We ran r2SCAN ΔSCF on r2SCAN+rVV10 geometries on a surface Ta atom (bonded to 5 N, and to C of the adsorbate; 0.6 Å below the adsorbate-free surface's top heavy atom) beside intact adsorbed AlMe2Cl on TaN(100) (cubic, clean, distorted) (coverage 0.65 × 10¹⁴ cm⁻²) (remark: its lab check passed, but had no case like this; the thin slab distorts; the surface is metastable, as it has a lower form; the slab is probably too thin, so it may be 0.4 eV off; its calibration, in a metal, may not carry over) and found that its Ta 4f7/2 core-level binding energy relative to E_F (calibrated against one experimental peak) is 23.88 eV. When a surface Ta atom (bonded to 10 Ta, and to 2 C and W of the adsorbate; 0.1 Å above the adsorbate-free surface's top heavy atom) beside reacted W(CO)6 (split into C5O5W (on Ta) and CO (on Ta)) on bare (110)-oriented tantalum surface (coverage 0.81 × 10¹⁴ cm⁻²) is calculated with r2SCAN ΔSCF on r2SCAN+rVV10 geometries (remark: its lab check passed, but had no case like this; other products may be lower), the Ta 4f7/2 core-level binding energy relative to E_F (calibrated against one experimental peak) is 22.32 eV, the Ta 4f7/2 core-level shift with respect to the substrate line is 0.76 eV, the initial-state contribution to the substrate-referenced tantalum 4f7/2 binding-energy shift is 0.68 eV and the final-state contribution to the Ta 4f7/2 core-level shift relative to the substrate peak is 0.08 eV. When a Ta atom (in a molecule with no bond to the surface; bonded to 5 N) of intact adsorbed Ta(NMe2)5 on Si(100)-(2×1), with one H on each dimer atom (coverage 0.85 per nm²) is calculated with PBEsol ΔSCF on r2SCAN+rVV10 geometries (remark: its lab check passed, but had no case like this; its calibration, in a metal, may not carry over; less sure for a transition metal in a compound), the Ta 4f7/2 core ionization energy (relative to the vacuum level of the surface with no adsorbate, calibrated using one experimental peak) is 28.18 eV. We ran PBEsol ΔSCF on r2SCAN+rVV10 geometries on a Ta atom (in Cl4Ta; bonded to 4 Cl, and to N of the surface) of the adsorbed product of the step TaCl5 → TaCl4* + Cl* on clean (100)-oriented TiN surface (coverage 0.86 × 10¹⁴ cm⁻²) (remark: its lab check passed, but had no case like this; its calibration, in a metal, may not carry over; the product may have lower forms; less sure for a transition metal in a compound) and found that its Ta 4f7/2 core-level binding energy relative to E_F (calibrated against one experimental peak) is 23.74 eV. When a Ta atom (in C6H19N3OTa; bonded to 3 N and O, and to 2 O of the surface) of the adsorbed product of the step O-Ta(NMe2)4* + H2O → O-Ta(NMe2)3(OH)* + HNMe2 (earlier: Ta(NMe2)5 binds at O-H and loses NMe2 as HNMe2) on amorphous Ta₂O₅ with 4.7 OH groups/nm² (coverage 0.79 × 10¹⁴ cm⁻²) is calculated with r2SCAN ΔSCF on r2SCAN+rVV10 geometries (remark: its lab check passed, but had no case like this; one small patch, and a learned potential made the glass; the surface is metastable, as it has a lower form; its calibration, in a metal, may not carry over; the product may have lower forms; less sure for a transition metal in a compound), the Ta 4f7/2 core ionization energy (relative to the vacuum level of the surface with no adsorbate, calibrated using one experimental peak) is 29.82 eV. When a Ta atom (bonded to 5 Br, and to O of the surface) of intact adsorbed TaBr5 on α-cristobalite SiO₂(101) slab with single (Q3) silanols at a coverage of 4.9 nm⁻² (coverage 0.61 × 10¹⁴ cm⁻²) is calculated with r2SCAN ΔSCF on r2SCAN+rVV10 geometries (remark: its lab check passed, but had no case like this; its calibration, in a metal, may not carry over; less sure for a transition metal in a compound), the Ta 4f7/2 core ionization energy (relative to the vacuum level of the surface with no adsorbate, calibrated using one experimental peak) is 32.33 eV.